Simulation summary

Compound  System  Method  Remark  ⁷¹Ga quadrupole coupling C_Q (eQV_zz/h) [MHz]
InGaZnO4 in the amorphous state  Ga atom (bonded to 4 O at 1.81 to 1.87 Å) (the higher in coupling of 2 such), quenched sample no. 4, free of defects  HSE06 on r2SCAN geometries  such values missed their lab check; a learned potential made the glass  17.9